Calculated properties

According to r²SCAN on HSE06 geometries, a Sc-for-Mg substitution neighboring a Mg vacancy (Sc_{Mg}–V_{Mg}) in magnesia (charge 0, spin 1/2, about Cs symmetry, nucleus: O with 5 Mg at 2.14 to 2.22 Å, with the most spin) (remark: HSE06, which gave the structure, may spread the hole too far; in a test radical the isotropic part was over 25% off the all-electron value) has an isotropic part of the ¹⁷O hyperfine tensor of -75.6 MHz and an A_dip(¹⁷O) (A∥ = A_iso + 2A_dip) of -89.7 MHz. According to optB86b-vdW on r²SCAN geometries, Fe diffusion by exchange with a vacancy in hexagonal hafnium diboride (P6/mmm, No. 191) (substitutional on the Hf site, paired with V_Hf) (remark: not checked against measurements; an upper bound; activation energies built on it missed their lab check) has a barrier to migration parallel to the (001) plane of 4.91 eV and a highest transition-state energy among the impurity hops, referenced to the ground-state impurity–vacancy complex of 2.12 eV. At the HSE06-D3(BJ)//r²SCAN+rVV10 level, the reaction O-Cu(acac)* + N2H4 → O-Cu(NHNH2)* + Hacac (co-reactant's ligand exchange; following O-H* + Cu(acac)2 → O-Cu(acac)* + Hacac; the grafted Cu is bonded to one O of the surface) on α-cristobalite SiO2(101) with 4.9 single silanols per nm² (1.63 nm² cell) (remark: r2SCAN+rVV10 missed its lab check on barriers) shows an energy barrier measured from the adsorbed state of 1.74 eV, an ETS relative to separated reactants of 0.40 eV, a reverse barrier from the adsorbed products of 0.04 eV and a maximum uphill energy along the full pathway through desorption, from any state to any later one of 1.85 eV. At the rev-vdW-DF2 level, dissociation of adsorbed SiCl4 into SiCl3* and Cl* on Si-terminated MoSi2(112) (tetragonal phase) bearing 1.8 C6H6 per nm² (surface cell area 1.65 nm²) (remark: this method missed its lab check on clean surfaces' barriers) shows an activation energy (Ea) relative to the adsorbed reactant state of 0.66 eV and an Ea,app (from the gas-phase reactant) of 0.11 eV. According to HSE06 on r²SCAN geometries, a Zn atom (bonded to 5 O at 1.98 to 2.12 Å) in a-InZnO (In:Zn = 2:1) (quenched, defect-free, sample ID 5) (remark: such values missed their lab check; a learned potential made the glass) has a C_Q (e²qQ/h) of ⁶⁷Zn of 8.3 MHz. At the ωB97M-V//ωB97X-D3(BJ) level, an intermediate of the gas-phase protolysis WH2Cp2 + PH3 → WH(PH2)Cp2 + H2 (2S+1 = 1, sole reacting bonds present: W–H (reactant side), W–P (product side)) (remark: not checked against measurements) shows an enthalpy at 298 K with respect to the infinitely separated reactants of 178.5 kJ mol⁻¹. At the HSE06 level, interstitial oxygen near the Al2O3/Si(001) heterointerface (0.7 Å into the Si from interface 2, the lower (001) face of Si against Al2O3, bonded to 2 Si at charge 0) (remark: one site in one model) shows a net spin magnetic moment in charge state 0 of 0.00 μ_B, a nearest-neighbour distance of the O atom (O–Si), q = 0 of 1.608 Å and an IAO charge of the O atom, charge state 0 of -0.90 e. According to HSE06 ΔSCF on r²SCAN+rVV10 geometries, an N atom (in H3N2; bonded to H and N, and to Ga of the surface; accepting an H bond from O) of the adsorbed product of the step OH* + N2H4 → NHNH2* + H2O on OH-terminated β-Ga2O3(010) with 5.8 terminal and 5.8 bridging hydroxyls per nm² (surface coverage 0.73 nm⁻²) (remark: not checked against measurements; the product may have lower forms) has a N 1s XPS chemical shift referenced to the N atom bonded to N and 2 H in the free N2H4 molecule of -2.27 eV. According to optB88-vdW//rev-vdW-DF2, the reaction Hdmap* → dmap* + H* on Al/Cu-terminated η2-CuAl(001) (axes b < c < a) (Hdmap: 1-dimethylamino-2-propanol, dmap: 1-dimethylamino-2-propoxide) (remark: not checked against measurements) has a reaction energy for separately adsorbed reactants and products of -1.26 eV. At the r²SCAN ΔSCF level, a Ga atom (neighbours O at 1.84, 1.89, 1.93 and 2.20 Å; H at 1.63 Å; nearest metal Zn at 2.89 Å; 1.63 Å from the defect) at an O vacancy holding two H (charge 0; as two H on metals; the missing O was bonded to 2 In, 1 Ga and 1 Zn; nearest metals Zn at 2.1 Å, Ga at 2.1 Å, In at 2.2 Å, In at 2.3 Å and In at 3.4 Å) in amorphous multicomponent oxide with In, Ga and Zn cations in a mole ratio of 5:1:3 (remark: not checked against measurements; a learned potential made the glass) shows a Ga 2p binding energy relative to the average for gallium in the defect-free film of -0.31 eV. At the PBEsol level, the polar Pca2₁ phase of ZrO2 with 18.8 cat.% Ho and compensating vacancies on 4.69% of O sites (at zero stress, single quasirandom Zr26Ho6O61 supercell without domain walls, tensor axes: 1 long axis, 3 along P (P = 0 in fluorite)) (remark: not checked against measurements; the polar phase is strongly distorted; a more distorted form of the stress-free polar phase is lower) shows a C11 of 298 GPa, a C22 of 365 GPa, a C33 of 368 GPa, a C23 of 128 GPa, a C13 of 102 GPa and a C12 of 122 GPa. At the rev-vdW-DF2 level, the reaction Rh(EtCp)(cod)* → Rh(cyclo[C(CHCH3)CHCHCHCH])(cod)* + H* on Rh(111) precovered with 7.6 O per nm² (1.57 nm² cell, cod: 1,5-cyclooctadiene) (remark: this method missed its lab check on clean surfaces' barriers; the layer has a lower arrangement that the search missed; the layer rearranges into a higher form than its reference, and a lower one may exist; the search may have missed a lower arrangement of the layer; any barrier to entering the layer is left out) shows an Ea,app (from the gas-phase reactant) of -0.56 eV. At the PBEsol level, Ag at the coincidence interface of Mo(110) with Ta-terminated WC-type TaN(0001) (one solute atom per 1.05 nm², matched at 15:14 surface cells, rotated by 0.4°, TaN strained by 1.4% and -0.7%) (remark: the same calculation in r2SCAN missed its lab check; an idealized interface, with no sites tried inside the TaN) shows a ΔW_sep per solute atom (Rice-Wang), solute on the TaN fracture surface, negative for embrittlement of -1.60 eV. According to HSE06, (V_O + H) near the interface of amorphous SiO2 with overlying orthorhombic Hf0.5Zr0.5O2(100) (3.0 Å from interface 1, on the orthorhombic Hf0.5Zr0.5O2 side) (remark: one site in one model; a nearby site is lower; a lower state of another sort isn't counted; the passivant doesn't stay bonded at the defect; its depth differs with its charge; not checked against measurements) has a passivation reaction energy with H2 molecules as atom reservoir (exothermic if negative), Fermi level at midgap of orthorhombic Hf0.5Zr0.5O2 of -0.37 eV. At the HSE06 on r²SCAN geometries level, a Zn atom (neighbours O at 1.98, 2.02, 2.02 and 2.49 Å; H at 1.71 Å; nearest metal Zn at 3.12 Å; 1.71 Å from the defect) at interstitial H (charge -1; as H on metal; nearest metals Zn at 1.7 Å, In at 1.9 Å, In at 2.8 Å, Zn at 2.8 Å and Zn at 2.9 Å) in a-InZnO (In:Zn = 1:5) (remark: such values missed their lab check; a learned potential made the glass; usually not the lowest form at this charge) shows a C_Q (e²qQ/h) of ⁶⁷Zn of 16.6 MHz and an asymmetry parameter η of the electric field gradient tensor of 0.43. At the r2SCAN level, a Cd-for-Ga substitution neighboring a Cd-for-Ga substitution (Cd_{Ga}–Cd_{Ga}) in gallium(III) nitride (net spin moment: 1 μB for charge -1, 0 μB for charge -2) (remark: the pair isn't bound at some charges; such energies were too low in their lab check) shows a vertical luminescence energy for conduction-band electron capture, initial defect charge -1 of 1.08 eV, a vertical photoionisation energy for electron release from charge state -2 of 1.66 eV, a photon energy of vertical emission on hole capture at charge -2, if radiative of 0.70 eV and an E_opt (vertical), hole photoionization to the valence band from charge -1 of 1.29 eV. According to RPBE//r²SCAN+rVV10, the reaction OH* + EtOH → OEt* + H2O (surface group's replacement) on hydroxylated monoclinic HfO2(-111), with 2.3 terminal OH and 2.3 bridging OH per nm² (1.31 nm² supercell) (remark: not checked against measurements) has a pre-reaction adsorption energy (negative = energetically favorable) of -0.54 eV, an E_rxn (non-interacting reactants to non-interacting products) of 0.30 eV, an overall reaction energy at the most favourable site found (isolated reactants → isolated products) of 0.16 eV, an energy of reaction with all products still adsorbed, relative to the isolated reactants of -0.07 eV and an energy required to desorb the gaseous product of 0.36 eV. At the optB86b-vdW on r²SCAN geometries level, La migration by the vacancy mechanism in ZrSi2 (Cmcm) (on Si's site, paired with a vacancy of Si, axes c < a < b) (remark: not checked against measurements; activation energies built on it missed their lab check) shows a diffusion barrier along [100] of 2.17 eV, an in-plane (010) migration barrier, upper bound of 2.30 eV and an Em (3D), upper bound of 3.62 eV. According to r²SCAN with a full core hole, the mean spectrum of 8 random O atoms in amorphous multicomponent oxide with In, Ga and Zn cations in a mole ratio of 1:3:6 (defect-free quenched configuration #7, spectral broadening 1 eV, measured ZnO peak used as the energy calibration standard) (remark: such values missed their lab check; a learned potential made the glass) has an O K-edge onset energy (σ = 0.25 Mb) of 531.91 eV, a centroid energy of the O K-edge absorption spectrum between 528 and 548 eV of 538.62 eV and an oxygen K-shell absorption peak energy Ep (only peak) of 537.1 eV. According to ωB97M-V/C-PCM//B3LYP-D4, the aqueous oxidation of the Si-Si bond of SiF-Si at a corner of a ten-atom cage cut from silicon and capped with H, as on a (111) face (a cluster model of silicon) by peracetic acid with HF (+3 explicit H2O, [preassociated etchant] = 1 M, stepwise oxidation) (remark: this method missed its lab check) has a Gibbs energy change ΔG for forming the prereaction complex from the separated reactants at 25 °C of 34.2 kJ mol⁻¹, a first transition-state Gibbs energy referenced to infinitely separated reactants (silicon–oxygen bond formation and 3 hydrogen transfers, 25 °C) of 81.8 kJ mol⁻¹, a ΔG of the adduct intermediate with respect to the separate reactants at 25 °C of 74.8 kJ mol⁻¹, a free energy of the second transition state (formation of the Si-O bond, cleavage of the Si-Si and O-O bonds and 2 hydrogen transfers) with respect to the isolated reactants at 25 °C of 93.8 kJ mol⁻¹ and a relative Gibbs energy of the post-reaction complex (25 °C, separated reactants as zero) of -476.1 kJ mol⁻¹. According to RPBE on r²SCAN geometries, interstitial Mn in Pd2Si (P-62m) (remark: not checked against measurements) has a solution energy of Mn relative to bulk Mn of 0.48 eV. According to harmonic transition-state theory on r²SCAN+rVV10//rev-vdW-DF2, the reaction Ru(hfac)2(CO)2* → Ru(hfac)2(CO)* + CO* on Ru(0001) precovered with 3.8 NH per nm² (1.59 nm² cell, hfac: hexafluoroacetylacetonate) (remark: the same calculation in rev-vdW-DF2 missed its lab check on clean surfaces' barriers; may be too fast, as any rise to the separated fragments isn't counted) has a log10 of the forward rate coefficient in s⁻¹ at 200 °C of 12.9, a log10 of the forward rate coefficient in s⁻¹ at 300 °C of 12.9 and a log10 of the forward rate coefficient in s⁻¹ at 400 °C of 12.9. At the r2SCAN level, a freestanding (010) thin film (t = 3.09 nm) of orthorhombic titanium disilicide (Fddd, No. 70) (a < b < c setting, 45 atomic planes, top and bottom Si-terminated and cleaved 0.72 Å above the next Ti plane, at 300 K, [100] transport direction, site-projected in atomic spheres) shows a relative contribution of atomic layer 43 from the top (silicon) to the ballistic conductance of 0.7 %, a relative contribution of atomic layer 44 from the top (titanium) to the ballistic conductance of 8.9 % and a relative contribution of atomic layer 45 from the top (silicon) to the ballistic conductance of 1.4 %. At the r2SCAN level, an In atom (neighbours O at 2.10, 2.13, 2.16, 2.25 and 2.39 Å; nearest metal Zn at 3.19 Å; 3.67 Å from the defect) at an O vacancy (charge +1; the missing O was bonded to 1 In, 1 Ga and 2 Zn; nearest metals Ga at 2.0 Å, In at 2.1 Å, Zn at 2.7 Å, Zn at 2.8 Å and In at 3.3 Å) in low-density a-InGaZnO4 (ρ = 4.75 g/cm³) (remark: a learned potential made the glass; this form is never the stable one in HSE06) shows a site-projected s spin magnetisation (PAW sphere) of 0.025 electrons, a np↑ − np↓ within the atomic PAW sphere of 0.020 electrons and a local d spin magnetization in the PAW sphere of 0.009 electrons. At the HSE06 level, aluminum substituting for gallium together with added fluorine near the amorphous HfO2/amorphous InGaZnO4 interface (1.0 Å from interface 1 on the amorphous InGaZnO4 side) (remark: one site in one model; a metastable level; the glass itself may hold the carrier; the passivant doesn't stay bonded at the defect; includes a wider rearrangement of the stack; this method missed its lab check) shows a defect level (0/-1) above EV of a-InGaZnO4 of 1.71 eV. According to r²SCAN+rVV10 on rev-vdW-DF2 geometries, an ordered monolayer of the carboxylic acid C8H8O2 (R-COOH → RCOO* + H*, R = benzyl, H* on a surface anion) on clean AlN(10-10) surface (3.24 molecules/nm², 1 per cell) (remark: this kind of calculation missed its lab check; such changes were mostly too negative) has a work function shift ΔΦ on coating (vacuum-level step, excluding band bending) of -1.35 eV. According to ωB97M-V//ωB97X-D3(BJ), the reaction of Sb(N(CH3)2)3 with Al(CH3)3 in the gas phase to give Sb(N(CH3)2)2(CH3) and Al(N(CH3)2)(CH3)2 (remark: not checked against measurements) has a ΔH_rxn at 298 K of -64.0 kJ mol⁻¹, a reaction Gibbs free energy (T = 100 °C, p = 1 bar) of -66.7 kJ mol⁻¹, a reaction Gibbs free energy (T = 200 °C, p = 1 bar) of -68.0 kJ mol⁻¹, a reaction Gibbs free energy (T = 300 °C, p = 1 bar) of -69.3 kJ mol⁻¹ and a reaction Gibbs free energy (T = 400 °C, p = 1 bar) of -70.7 kJ mol⁻¹. At the PBEsol ΔSCF on HSE06 geometries level, an O atom (bonded to 1 Si at 1.60 Å and 1 Hf at 1.97 Å with an angle of 136°; 2.5 Å from the defect's centre; 0.8 Å into the amorphous SiO2 from the interface) at interstitial H (charge -1; 1.5 Å into the amorphous SiO2 from the interface) in a stack of monoclinic HfO2(001) on amorphous SiO2 (remark: atoms' shifts narrowly missed their lab check; one small model of the interface; atoms move off their sites) shows an O 1s chemical shift relative to the same atom in the absence of the defect of -0.39 eV, an O 1s binding-energy shift excluding final-state screening, vs. the same atom with no defect of -0.38 eV and a core-hole screening contribution to the O 1s shift with respect to the same atom in the absence of the defect of -0.01 eV. At the ωB97X-D3(BJ) level, gaseous Mo(CO)5(SMe2)⁻ (doublet, in loosely held pieces, anion of: pentacarbonyl(dimethyl sulfide)molybdenum) shows a vibrational zero-point energy of 3.193 eV. At the r²SCAN on HSE06 geometries level, a Pt-for-Si substitution (Pt_{Si}) in 4H-silicon carbide (4H polytype, charge 0, spin 1, on the hexagonal site of Si, about Cs symmetry, nucleus: Pt with 4 C at 2.03 to 2.09 Å, part of the defect and with the most spin) (remark: the ground state is unsure) shows an atomic spin population (Voronoi partitioning) of 0.640 electrons. At the HSE06 level, an interstitial O defect in the near-interface region of a SiO2/4H-SiC(11-20) stack (depth 7.4 Å on the 4H-SiC side of interface 2, 1-C/2-Si bonded at q = +2, 4-fold Si bonded at q = -2) (remark: one site in one model; this method missed its lab check; includes rebonding) shows a vertical +1 → 0 trap level referenced to the VBM of 4H-SiC of 2.07 eV, an E_rel (q: +1 → 0, after the vertical transition) of 1.82 eV and a mass-weighted atomic displacement on charge capture or emission, ΔQ (+1/0) of 18.0 amu^½ Å. At the RPBE//r²SCAN+rVV10 level, the etch step (*Si)2(*SiH)Si• + Cl2(g) → (*Si)2(*SiH)SiCl + Cl(g) (the dangling bond taking Cl from Cl2) on Si(100)-(2×1), with one H on each dimer atom (1.18 nm² cell) (remark: not checked against measurements; other bonds change too) shows an E_des of the gaseous product of 1.34 eV.